DFT results

According to GGA-PBEsol, TaNb₅As₃P₃ (Cm) (sheared by +2.4% between the [010] and [001] axes) has an electronic density of states near the Fermi level (within about 0.4 eV) of 0.267 states/eV per atom, an E_strained − E_unstrained of 5.647 meV per atom and a shear stress τ of 4.621 GPa. At the r2SCAN+D3(BJ) level, Nb₄VSe₈ (P6₃/mmc) (under 4 GPa pressure) shows an electronic density of states near the Fermi level (within about 0.4 eV) of 0.334 states/eV per atom, a spin polarization near the Fermi level of 15.55 % and a maximum local spin moment of 1.792 μB. According to AM05, Rh₃PtNi₂Al₆ (P4mm) (ε_biax = -2.25% in the (001) plane) has an electronic density of states near the Fermi level (within about 0.4 eV) of 0.359 states/eV per atom, an E_strained − E_unstrained of 5.089 meV per atom and an average of the two in-plane principal stresses (tension taken as positive) of -3.022 GPa. According to rSCAN, Hf₂TiNbN₄ (Pmn2₁) (biaxially strained by +2% in the (001) plane, cell otherwise fixed) has an electronic density of states near the Fermi level (within about 0.4 eV) of 0.361 states/eV per atom, an E_strained − E_unstrained of 17.97 meV per atom and an average of the two in-plane principal stresses (tension taken as positive) of 13.24 GPa. According to LDA, Hf₂ZrNb₃N₆ (P3m1) (ε_biax = +1% in the (0001) plane) has an electronic density of states near the Fermi level (within about 0.4 eV) of 0.385 states/eV per atom, an E_strained − E_unstrained of 3.197 meV per atom and an average of the two in-plane principal stresses (tension taken as positive) of 5.010 GPa. According to r2SCAN+D3(BJ), IrO2 (Pa-3) has an electronic density of states near the Fermi level (within about 0.4 eV) of 0.612 states/eV per atom and an E − E_rutile of 75.51 meV per atom. According to PBE+D3(BJ), InB₅P₆ (Amm2) has an electronic density of states near the Fermi level (within about 0.4 eV) of 0.093 states/eV per atom. At the r²SCAN level, CuCrTiTe4 (Ima2) shows an electronic density of states near the Fermi level (within about 0.4 eV) of 0.287 states/eV per atom, a spin polarization near the Fermi level of 31.77 % and a maximum local spin moment of 3.172 μB.